- heavily doped ZnSe (F-43m) with 3.12% substitution of Zn by Li ([Li] = 6.9×10²⁰ cm⁻³), periodic dopant array, charge state q = 0, cell fixed to the undoped r2SCAN lattice, local symmetry -43m: DFT-r2SCAN (remark: not checked against measurements) mean radius R1 of the first coordination shell of Li 2.478 Å, Li displacement from the substitutional site 0.00 Å, average nearest-neighbor distance of the replaced atom in the undoped crystal 2.454 Å